Simulation summary

Q: What does RPBE + dilute-defect thermodynamics give for an aluminum self-interstitial in cubic Zr3Al (Pm-3m) (lowest-energy non-dumbbell interstitial found, in an open site) (remark: not checked against measurements)?
A: The apparent defect formation energy at 300 °C, stoichiometric composition is 3.68 eV, the E_f^eff (300 °C, 0.2 at.% excess Al) is 3.09 eV and the E_f^eff (300 °C, 0.2 at.% excess Zr) is 4.28 eV.

Q: What does ωB97M-V/SMD//B3LYP-D4 give for the seventh transition state in the aqueous cleavage of the Si-N bond of Si(NH2)2F-NHSiH3 (a cluster model of silicon nitride) by water (helped by H3PO4) (3 further explicit waters, etchant at 1 mol/L, associative path; at this point: 2 H transfers)?
A: The Si-N WBO (bond to leaving group) is 0.59, the net atomic charge of the silicon centre from intrinsic atomic orbitals is 1.79 e and the intrinsic atomic orbital (IAO) charge of the departing nitrogen is -1.09 e.

Q: What does PBE0-D3(BJ)//ωB97X-D3(BJ) give for the gas-phase dissociation OsOF3 → OsOF2 + F (remark: not checked against measurements)?
A: The bond cleavage energy at 0 K is 3.58 eV.

Q: What does rev-vdW-DF2 give for the elementary step Ti(NH2)I2* → Ti(NH)I2* + H* at the N/Ti-terminated (100) surface of TiN?
A: The d_TS(N-H), breaking bond is 1.35 Å, the magnitude of the imaginary vibrational wavenumber at the saddle point, slab kept rigid is 1457 cm-1, the net QTAIM charge on the adsorbate in the transition state is -0.11 e and the zero-point vibrational energy correction to the forward reaction barrier is -0.15 eV.